At the r2SCAN level, the recoil ejection of HfF from the surface of m-HfO2(001), bare and reconstructed, then with O replaced by 2 F at 0.9 per nm² (collective kick of the HfF unit (shared ligands in) along the surface normal, outward, 6 Hf–O and 1 F–Hf bonds to the surface, Hf at −1.42 Å relative to the highest atom, 1.06 nm² cell, 0 K) (remark: not checked against measurements) shows a frozen-fragment dissociation energy for loss of neutral HfF of 23.12 eV.
At the r2SCAN+rVV10 on r2SCAN geometries level, the recoil ejection of SiF from the surface of F-covered α-cristobalite SiO2(101) (4.9 F atoms/nm²) (kick 50° from the outward normal at a random open azimuth to the group SiF as a whole, which has 3 Si-O bonds to the surface and whose Si lies 1.45 Å below the highest atom, 1.63 nm² cell at 0 K) (remark: not checked against measurements) shows a frozen-fragment dissociation energy for loss of neutral SiF of 16.32 eV.
At the r2SCAN level, the recoil ejection of O from the surface of (110) surface of aluminum, initially bare, with 26.7 oxygen atoms added per square nanometer (PKA: outermost O with 2 O–Al bonds to the surface, direction: outward normal, cell: 0.90 nm², temperature: 0 K) (remark: this method missed its lab check on differences between elements' cohesive energies) shows an unrelaxed binding energy of O (cost of removal as a neutral atom, all atoms fixed) of 8.98 eV.
According to r2SCAN, the recoil ejection of Br from the surface of initially bare amorphous InGaZnO4, then modified (added HBr: 0.9 per nm²) (kick along the outward normal to the Br atom, which has 2 Br-Zn bonds to the surface and is outermost, 1.16 nm² cell at 0 K) (remark: not checked against measurements; not converged with the k-mesh; a learned potential made the glass) has an unrelaxed binding energy of Br (cost of removal as a neutral atom, all atoms fixed) of 4.32 eV.